* tetragonal FeTe: rVV10 (remark: doubtful: the cells may be in different spin or electronic states, so their differences needn't come from the stated change) bulk modulus B_0 43 GPa
* trigonal In2PbHfO4 (P-3m1): MACE-MPA-0 (machine-learned potential) bulk modulus B_0 30 GPa
* rhombohedral In4Ga3P5As2 (R3m): PET-OMAD-S (machine-learned potential) bulk modulus B_0 65 GPa
* SrPbTi2O6 (Pmm2): MACE-MPA-0 (machine-learned potential) bulk modulus B_0 80 GPa